Simulation summary

| Compound | Space group | System | Method | Λ_median of heat-carrying phonons [nm] | Median group speed of heat-conducting phonon modes [km s⁻¹] | Median lifetime of the phonons responsible for heat conduction [ps] |
|---|---|---|---|---|---|---|
| CuScS₂ | C2/m, monoclinic | at T = 600 K | r2SCAN | 21 | 2.8 | 5.9 |
| Li2ZnSiO4 | P21/c | at 300 K | r2SCAN | 93 | 3.5 | 24 |